First-principles data

With MACE-MPA-0 (machine-learned potential), we obtain for Zr2FePtSbAs (space group Cc, no. 9) a polycrystalline transverse sound velocity of 2.452 km/s and an elastic Debye temperature θD of 306.4 K.
Calculations on BeGaSiN3 (space group Cc, no. 9) with PBEsol yield a polycrystalline transverse sound velocity of 5.708 km/s and an elastic Debye temperature θD of 894.9 K.
Calculations on La2Y4Li5Ag (space group I4/mmm) with PET-OMat-S (machine-learned potential) yield a polycrystalline transverse sound velocity of 1.850 km/s and an elastic Debye temperature θD of 206.7 K.
With MACE-MPA-0 (machine-learned potential), we obtain for Ag2InGaSeTe3 (space group P1, no. 1) a polycrystalline transverse sound velocity of 1.527 km/s and an elastic Debye temperature θD of 161.2 K.
Calculations on Cd4MgZn3S2Te6 (space group Cm, no. 8) with PET-OMat-S (machine-learned potential) yield a polycrystalline transverse sound velocity of 1.751 km/s and an elastic Debye temperature θD of 186.3 K.
With PBEsol, we obtain for Mg2CdZnS4 (space group Cm, no. 8) a polycrystalline transverse sound velocity of 2.459 km/s and an elastic Debye temperature θD of 293.1 K.
Calculations on Ga5AlP4Sb2 (space group Cm, no. 8) with PET-MAD-S 1.6 (machine-learned potential) yield a polycrystalline transverse sound velocity of 2.975 km/s and an elastic Debye temperature θD of 345.5 K.
With SevenNet-l3i5 (machine-learned potential), we obtain for Sc3CuZn2CdSi2 (space group Amm2, no. 38) a polycrystalline transverse sound velocity of 2.533 km/s and an elastic Debye temperature θD of 327.2 K.
Calculations on Sc6HfZr (space group Pmm2) with r²SCAN yield a polycrystalline transverse sound velocity of 2.781 km/s and an elastic Debye temperature θD of 319.1 K.
Calculations on Mn5FeC2 (space group Pmn2_1, no. 31) with MACE-MPA-0 (machine-learned potential) yield a polycrystalline transverse sound velocity of 3.702 km/s and an elastic Debye temperature θD of 588.7 K.
With PET-OMat-S (machine-learned potential), we obtain for Ba4La4SbAs3 (space group Amm2, no. 38) a polycrystalline transverse sound velocity of 1.639 km/s and an elastic Debye temperature θD of 165.7 K.
Calculations on Y4Ni3PdSi2 (space group Cm, no. 8) with PET-OMat-S (machine-learned potential) yield a polycrystalline transverse sound velocity of 2.350 km/s and an elastic Debye temperature θD of 296.7 K.
With PET-OMAD-S (machine-learned potential), we obtain for Hf4ZrAl (space group P-6, no. 174) a polycrystalline transverse sound velocity of 2.133 km/s and an elastic Debye temperature θD of 257.4 K.
With PET-MAD-S 1.6 (machine-learned potential), we obtain for Tl8S2TeSe (space group P-1, no. 2) a polycrystalline transverse sound velocity of 1.064 km/s and an elastic Debye temperature θD of 110.0 K.
With SevenNet-0 (machine-learned potential), we obtain for La10N2O4Se7S (space group Cm, no. 8) a polycrystalline transverse sound velocity of 2.275 km/s and an elastic Debye temperature θD of 262.9 K.
With PET-OMAD-S (machine-learned potential), we obtain for Sr2CaMgCu4P4 (space group C2/m, no. 12) a polycrystalline transverse sound velocity of 3.113 km/s and an elastic Debye temperature θD of 391.2 K.
Calculations on Cu2Sb-type MnAlGe (space group P4/nmm) with r²SCAN yield a polycrystalline transverse sound velocity of 3.577 km/s and an elastic Debye temperature θD of 480.1 K.
Calculations on Mo2Ni11PdZn2 (space group I4/mmm) with PET-OMat-S (machine-learned potential) yield a polycrystalline transverse sound velocity of 3.017 km/s and an elastic Debye temperature θD of 439.8 K.
With PBEsol, we obtain for MnCo4Ni4 (space group I4/mmm, no. 139) a polycrystalline transverse sound velocity of 3.309 km/s and an elastic Debye temperature θD of 500.7 K.
With PET-OMat-S (machine-learned potential), we obtain for Ru4Pd2Ni2Si5Ge3 (space group Cm) a polycrystalline transverse sound velocity of 3.002 km/s and an elastic Debye temperature θD of 412.6 K.
With PBEsol, we obtain for Y2ScNiZn2 (space group P2/m) a polycrystalline transverse sound velocity of 2.580 km/s and an elastic Debye temperature θD of 318.5 K.
Calculations on Co2Rh4Ni5 (space group P-1) with MACE-MPA-0 (machine-learned potential) yield a polycrystalline transverse sound velocity of 3.202 km/s and an elastic Debye temperature θD of 460.4 K.
With EAM (force field), we obtain for Fe2Pd5Pt (space group I4/mmm, no. 139) a polycrystalline transverse sound velocity of 2.269 km/s and an elastic Debye temperature θD of 315.8 K.
With PET-OMat-S (machine-learned potential), we obtain for Mg8Ru4Al3In (space group Imm2, no. 44) a polycrystalline transverse sound velocity of 2.709 km/s and an elastic Debye temperature θD of 342.8 K.